Task: estimate the r2SCAN meta-GGA result for Bi substituting for Hf in rhombohedral CaLa2HfO6 (space group R3, #146) (1 of 4 replaced) (remark: doubtful: two programs disagree under PBEsol).
Answer: substitution energy E_sub 8.80 eV